| Formula | Symmetry | Case | Functional | Result |
|---|---|---|---|---|
| C12H10Cl2ZnN2O4 | P-1 | -1.5% uniaxial strain along [100] | HSE06+D3 | unit-cell edge length a 3.550 angstrom; cell parameter along the b axis 6.631 angstrom; lattice constant c 14.05 angstrom; crystal density 1.967 g/cm³; mean NN distance 1.253 angstrom; minimum first-shell distance around O 1.015 angstrom |
| tetragonal Ru2NiSn | #123 | - | GGA-PBEsol | crystal density 11.15 g/cm³; mean NN distance 2.639 angstrom; unit-cell edge length a 4.249 angstrom; lattice constant c 3.129 angstrom; ⟨d⟩ from the Ru site to its 12 NNs 2.761 angstrom |